First-principles data

r²SCAN predicts that GdO₂ (No. 12) (600 K) has a cubic anharmonicity of the forces at classical thermal amplitudes as a percentage of the harmonic term of 25, a four-phonon share of heat-carrying phonon scattering in per cent of 10 and a coherences' conductivity κC as a percentage of total lattice thermal conductivity of 6.

r2SCAN + SOC gives holes in CaLaON (P4/mmm) (remark: The undoped crystal's own electrons and holes change the coefficient by 10 μV/K or more up to 10¹⁹ per cm³ at 600 K and up to 10²⁰ at 900 K, and the second set's often at heavier doping and lower temperature too. Those values, of which some even have their sign reversed, hang on the gap, and on giving electrons and holes the same relaxation time. r2SCAN usually makes a gap too narrow. HSE06 gives these bands a gap of 0.90 eV) a thermoelectric power at 300 K and a carrier density of 1e+18 cm⁻³ of 450 μV/K, a thermoelectric power at 300 K and a carrier density of 1e+19 cm⁻³ of 263 μV/K, a thermoelectric power at 300 K and a carrier density of 1e+20 cm⁻³ of 116 μV/K and a thermoelectric power at 300 K and a carrier density of 1e+21 cm⁻³ of 46 μV/K.

HSE06 gives La₃RhO₆ (No. 148) an electronic part of the relative permittivity (εel) of 4.59, a RI of 2.14, an optical birefringence of 0.110, a R (below Eg) of 0.132 and an electronic polarizability volume of 20.2 Å³ per formula unit.

r2SCAN+U gives farringtonite-type Co3(PO4)2 (P21/c) (at 600 K) a frequency at 50% cumulative lattice thermal conductivity of 62 cm-1 and a frequency at 90% cumulative lattice thermal conductivity of 176 cm-1.

HSE06 + SOC predicts that p-type carriers in Mg₄ZnO₅ (No. 12) has a thermoelectric power at 600 K and a carrier density of 1e+18 cm⁻³ of 791 μV/K, a thermoelectric power at 600 K and a carrier density of 1e+19 cm⁻³ of 593 μV/K, a thermoelectric power at 600 K and a carrier density of 1e+20 cm⁻³ of 396 μV/K and a thermoelectric power at 600 K and a carrier density of 1e+21 cm⁻³ of 208 μV/K.

r2SCAN + SOC predicts that p-type carriers in Cu₂CdGeTe₃S (No. 8) (remark: The undoped crystal's own electrons and holes change the coefficient by 10 μV/K or more up to 10¹⁸ per cm³ at 300 K, up to 10¹⁹ at 600 K and up to 10²⁰ at 900 K, and the second set's often at heavier doping and lower temperature too. Those values, of which some even have their sign reversed, hang on the gap, and on giving electrons and holes the same relaxation time. r2SCAN usually makes a gap too narrow. HSE06 gives these bands a gap of 0.66 eV) has a max. power factor/τ (T = 300 K) of 7.5 ×10¹⁰ W/(m K² s), a max. power factor/τ (T = 600 K) of 27 ×10¹⁰ W/(m K² s) and a max. power factor/τ (T = 900 K) of 49 ×10¹⁰ W/(m K² s).

r²SCAN predicts that Pt₂NiGe (No. 69) has a one-dimensional r.m.s. amplitude of vibration of platinum atoms at 0 K of 0.031 angstrom, a one-dimensional r.m.s. amplitude of vibration of nickel atoms at 0 K of 0.044 angstrom and a one-dimensional r.m.s. amplitude of vibration of germanium atoms at 0 K of 0.041 angstrom.

r2SCAN + SOC gives Ca₂AgSi₃ (No. 69) (remark: The undoped crystal's own electrons and holes change the coefficient by 10 μV/K or more up to 10²¹ per cm³ at 300 K, up to 10²¹ at 600 K and up to 10²¹ at 900 K, and the second set's often at heavier doping and lower temperature too. Those values, of which some even have their sign reversed, hang on the overlap, and on giving electrons and holes the same relaxation time. r2SCAN can close a real gap. HSE06 gives these bands no gap) an intrinsic electrical conductivity in the c direction divided by the relaxation time at 300 K of 63 ×10¹⁸ per Ω m s, an intrinsic electrical conductivity in the c direction divided by the relaxation time at 600 K of 63 ×10¹⁸ per Ω m s and an intrinsic electrical conductivity in the c direction divided by the relaxation time at 900 K of 66 ×10¹⁸ per Ω m s.

r2SCAN+U predicts that ZnNiP₂O₇ (No. 2) (300 K) has a frequency at 50% cumulative lattice thermal conductivity of 62 cm-1 and a frequency at 90% cumulative lattice thermal conductivity of 193 cm-1.

r²SCAN predicts that AgPd2S3 (P-3m1) (remark: without LO-TO splitting) has a maximum zone-center phonon frequency (no LO-TO splitting) of 339 cm-1.

r²SCAN predicts that Li6UO6 (R-3m) (at 300 K) has a lattice thermal conductivity along the a axis within a single 100 nm grain of 7.0 W m-1 K-1, an intragranular κ_lat along the b axis (grain size 100 nm) of 7.0 W m-1 K-1 and a phonon thermal conductivity in the c direction inside one 100 nm grain of 6.4 W m-1 K-1.

r²SCAN gives CrVO4-type InPO₄ (No. 63) an average on-site force constant of In of 264 N/m, an average on-site force constant of P of 1005 N/m and an average on-site force constant of O of 348 N/m.

r2SCAN + SOC predicts that BaLaCuSeS₂ (No. 63) has a Sa (undoped, 900 K) of -550 μV/K, a thermoelectric power of the undoped crystal parallel to the b axis at 900 K of -712 μV/K and an intrinsic Scc(900 K) of -553 μV/K.

HSE06 gives the O 1s core level of Ba3Lu4O9 (R32) a core-level-to-VBM binding energy difference of 526.09 eV.

HSE06 + SOC predicts that p-type carriers in AgAlSeS (No. 9) has a thermoelectric power at 600 K and a carrier density of 1e+18 cm⁻³ of 748 μV/K, a thermoelectric power at 600 K and a carrier density of 1e+19 cm⁻³ of 550 μV/K, a thermoelectric power at 600 K and a carrier density of 1e+20 cm⁻³ of 354 μV/K and a thermoelectric power at 600 K and a carrier density of 1e+21 cm⁻³ of 169 μV/K.

r2SCAN+U predicts that Cr(SeO3)F (P-1) (at 600 K) has an a-axis lattice thermal conductivity of 4.1 W m-1 K-1, a κ_lat (b axis) of 4.4 W m-1 K-1 and a lattice thermal conductivity along the c axis of 4.5 W m-1 K-1.

r²SCAN gives MgZn₂WN₄ (No. 121) (300 K) a κph of 38 W m-1 K-1, a kL (no isotope scattering) of 40 W m-1 K-1, a polycrystalline lattice thermal conductivity (100 nm grain size) of 13 W m-1 K-1, a thermal diffusivity α (lattice only) of 16 mm²/s, a ρc_v of 2.47 MJ/(m³ K) and a heat-capacity-weighted relative anharmonic linewidth (% of phonon frequency) of 0.90.

r²SCAN gives MgTiNi₂Bi₂ (No. 122) a one-dimensional r.m.s. amplitude of vibration of magnesium atoms at 0 K of 0.058 angstrom, a one-dimensional r.m.s. amplitude of vibration of titanium atoms at 0 K of 0.043 angstrom, a one-dimensional r.m.s. amplitude of vibration of nickel atoms at 0 K of 0.042 angstrom and a one-dimensional r.m.s. amplitude of vibration of bismuth atoms at 0 K of 0.030 angstrom.

r²SCAN predicts that Ag₂Ga₂TeS₃ (No. 5) has a vibrational free energy at 50 K of 30 meV per atom, a vibrational free energy at 100 K of 24 meV per atom, a vibrational free energy at 200 K of 1 meV per atom, a vibrational free energy at 298 K of -33 meV per atom, a vibrational free energy at 600 K of -178 meV per atom and a vibrational free energy at 1000 K of -431 meV per atom.

HSE06 + SOC gives Ag₃SbO₄ (No. 91) an undoped Seebeck coefficient α at 600 K (scattering rate ∝ DOS) of -877 μV/K and an undoped Seebeck coefficient α at 900 K (scattering rate ∝ DOS) of -586 μV/K.

r2SCAN+rVV10 gives Sc₂Te₃ (No. 12) (300 K) a κph of 3.7 W m-1 K-1, a kL (no isotope scattering) of 3.8 W m-1 K-1, a polycrystalline lattice thermal conductivity (100 nm grain size) of 2.3 W m-1 K-1, a thermal diffusivity α (lattice only) of 2.8 mm²/s, a ρc_v of 1.34 MJ/(m³ K) and a heat-capacity-weighted relative anharmonic linewidth (% of phonon frequency) of 1.5.

r²SCAN gives Zn₃TeSe₂ (No. 9) (remark: signs depend on the cell's orientation) a SHG coefficient d33 of -35.1 pm/V, a SHG coefficient d12 of -25.0 pm/V, a SHG coefficient d11 of 24.3 pm/V, a SHG coefficient d32 of 17.7 pm/V, a SHG coefficient d31 of 17.3 pm/V and a SHG coefficient d13 of -0.04 pm/V.

HSE06 + SOC predicts that electron carriers in In₂AlF₉ (No. 150) has a max. power factor/τ (T = 300 K) of 3.0 ×10¹⁰ W/(m K² s), a max. power factor/τ (T = 600 K) of 8.3 ×10¹⁰ W/(m K² s) and a max. power factor/τ (T = 900 K) of 15 ×10¹⁰ W/(m K² s).

HSE06 + SOC predicts that Bi₂OS₂ (No. 36) has a ratio of electrical conductivity to relaxation time at 900 K without doping of 0.0017 ×10¹⁸ per Ω m s.